First-principles data

Q: What does r2SCAN meta-GGA give for Si2CN4 [C2, no. 5] (ISPIN = 1)?
A: The crystal density is 2.28 g/cm3 and the cohesive energy per atom is 5.93 eV/atom.

Q: What does r2SCAN meta-GGA give for SnMgLaH [P4/nmm, no. 129]?
A: The crystal density is 5.49 g/cm3, the signed distance to the hull of all other phases (positive above) is -62 meV per atom, the cohesive energy per atom is 3.54 eV/atom and the Fermi-level density of states is 0.04 per eV per atom.